First-principles data

crystal  case  functional  remark  result
alpha-cristobalite SiO<sub>2</sub> (101) surface carrying 4.9 × 10¹⁴ single silanols/cm²  band of the antisymmetric Si-C stretch of CH3 bonded to Si (mixed with the rock of CH3 bonded to Si; one mode per cell) at the reacting site after the step O-H* + SiMe3(NMe2) → O-SiMe3* + HNMe2, 1.6 nm² per periodic cell  GGA-PBEsol  the product may have lower forms  mean bond distance of the stretching bonds 1.867 Å
β-Si3N4(0001) with 6.0 NH2 and 6.0 NH per nm²  band of the Hf-N stretch of NH2 bonded to Hf (mixed with the motion of the slab's own bonds; one mode per cell) at the reacting site after the step N-H* + N-Hf(NH2)3* → (N)2Hf(NH2)2* + NH3 (earlier: HfCl4 binds at N-H and loses Cl as HCl, then NH3 replaces the grafted group's Cl with NH2, releasing HCl (three times)), 1.5 nm² cell  r²SCAN+rVV10  the product may have lower forms  mean bond distance of the stretching bonds 2.069 Å; Cartesian IFC between the bonded atoms in the bond direction 15.8 eV/Å²